At the DFT (r2SCAN) level, a neutral O vacancy (site 1 of 3) in Mg4Zn3O7 [R3] (28-atom cell, from the pure elements) shows a defect formation energy of 6.03 eV. According to optB88-vdW, MoCr4Pt [F-43m, No. 216] has a density of states within about 0.4 eV of the Fermi level of 0.981 states/eV per atom. According to DFT-PBEsol, RbNaO (100) [P4/nmm, No. 129] (10.1 Å film) has an ionization energy of 2.37 eV. At the SOGGA level, Sb substituting for Cr in V2CrMn [P4/mmm] (1 in 8) shows a density of states within about 0.4 eV of the Fermi level of 0.705 states/eV per atom. According to DFT-PBEsol, MgY3Ir3Zn2 [Amm2, No. 38] has a density of states within about 0.2 eV of the Fermi level of 0.504 states/eV per atom, a shear modulus (Hill average) of 39.79 GPa, a Young's modulus (Hill average) of 107.1 GPa, a Poisson's ratio (Hill average) of 0.346, a longitudinal speed of sound in a polycrystal of 4.165 km/s and a transverse speed of sound in a polycrystal of 2.022 km/s. According to TM, KAgSe (100) [P4/nmm, No. 129] (8.9 Å film) has a theoretical smallest direct gap of 0.746 eV. At the DFT (r2SCAN) level, BaSrSn3O8 [Cm, No. 8] shows a mean distance from Ba to its 6 nearest neighbours of 2.657 Å and a mean distance from Sr to its 6 nearest neighbours of 2.580 Å. According to MS-PBEl, Cr15Ge [Pm-3m, No. 221] (remark: doubtful) has a density of states within about 0.4 eV of the Fermi level of 0.350 states/eV per atom, a spin polarisation near the Fermi level of -43.61 % and a largest spin moment on one atom of 2.198 μB. According to DFT-PBEsol, the (101) surface of CoPt4Ni [P4/mmm] (10.5 Å film) has a density of states within about 0.2 eV of the Fermi level of 1.325 states/eV per atom, a spin polarisation near the Fermi level of -47.02 % and a largest spin moment on one atom of 2.107 μB. According to r²SCAN+rVV10, As on the Sn site in 2H-tin disulfide [P-3m1, No. 164] (1 in 9) has a theoretical widest gap near the Fermi level of 0.948 eV and a theoretical gap between filled and empty levels of 0.000 eV. When undoped SnS2 (CdI2 type, berndtite, P-3m1) is measured, the band gap is 2.2 eV. At the DFT-PBEsol level, Ti on the Nb site (next to 2 Al, 6 Mo and 6 Nb) in Nb6Mo5Al [C2/m, No. 12] (1 in 12) shows a density of states within about 0.4 eV of the Fermi level of 0.675 states/eV per atom. According to mBEEF, the (110) surface of Mg8La [I4/mmm] (13.6 Å film) has a work function of 3.51 eV. According to PET-OMAD-S (machine-learned potential), a neutral Pt antisite on the Ir site in ZrIr2Pt [P4/mmm, No. 123] (32-atom cell, from the pure elements) has a defect formation energy of -0.46 eV. At the HSE06+D3 level, a sheet of GaSeF [Pnnm] (1 layer) shows a cleavage energy of 0.28 J/m2. At the DFT (r2SCAN) level, Hf on the Zr site in ZrIr2Pd [P4/mmm, No. 123] (1 in 8) shows a lattice constant a of 3.992 Å, a lattice constant c of 3.911 Å, a mean distance from the doped site to its 12 nearest neighbours of 2.798 Å and a change in volume per atom of -0.137 %. At the DFT-PBEsol level, HfZr2N (100) [Cmc21, No. 36] (8.0 Å film) shows a surface energy of 2.25 J/m2. At the vdW-DF-cx level, Te on the Se site (next to 1 Cu and 1 Nb) in KCu2NbSe4 [Pm, No. 6] (1 in 16) (remark: doubtful: it includes the strain energy of another functional's geometry) shows a substitution energy of 0.74 eV. At the hybrid DFT (HSE06) level, Sr2ZnPBi (010) [P21/m, No. 11] (8.9 Å film) shows a theoretical band gap of 1.27 eV. According to HISS, Se substituting for B in W2FeB2 [P4/mbm] (1 in 12) has a density of states within about 0.4 eV of the Fermi level of 0.334 states/eV per atom, a spin polarisation near the Fermi level of 12.00 %, a net spin moment of the cell of 17.39 μB and a largest spin moment on one atom of 2.781 μB. At the r²SCAN+D3(BJ) level, a neutral Bi-on-Nb antisite in Bi3NbO7 [C2221] (44-atom cell, from the pure elements) shows a defect formation energy of 7.24 eV. At the SOGGA level, Bi on the Ti site in Ti2GaC MAX phase (1 in 16) shows a substitution energy of 5.11 eV. At the DFT-PBEsol level, Ba2SeH2 (10-11) [P-3m1, No. 164] (6.9 Å film) shows an electron affinity of 1.45 eV. At the DFT-PBEsol level, Ta4MoC4 [I4/m, No. 87] shows a lowest optical phonon at the zone centre (negative if imaginary) of 145.8 cm⁻¹. According to rVV10+SOC, a sheet of UNI [P4/nmm] (1 layer) (remark: doubtful) has a work function of 4.38 eV. According to DFT (r2SCAN), the (001) surface of BaWO4 [P21/m] (21.8 Å film) has an electron affinity of 3.58 eV. According to hybrid DFT (HSE06), Ag8Ga [I4/mmm] has a density of states within about 0.2 eV of the Fermi level of 0.230 states/eV per atom. According to r²SCAN+D3(BJ), a neutral Ti antisite on the In site in Ti4ZnInN2 [P-6m2, No. 187] (32-atom cell, from the pure elements) has a defect formation energy of 0.63 eV. According to r²SCAN+SOC, V substituting for Ge in Hf3Ge2 [P4/mbm] (1 in 12) has a density of states within about 0.4 eV of the Fermi level of 0.611 states/eV per atom. According to hybrid DFT (HSE06), Sc5CuZn4 [P4/mmm] has a theoretical band gap of 0.00 eV. At the hybrid DFT (HSE06) level, SrScIn (100) [P4/nmm, No. 129] (12.3 Å film) shows an ionization energy of 3.45 eV. At the DFT-PBEsol level, RbBeCl3 (010) [Cmc21, No. 36] (20.6 Å film) shows an ionization energy of 6.80 eV. At the r²SCAN+SOC level, the (110) surface of Y5IrZn4 [P4/mmm] (4.9 Å film) (remark: doubtful: it includes the strain energy of another functional's geometry) shows a surface energy of 1.17 J/m2.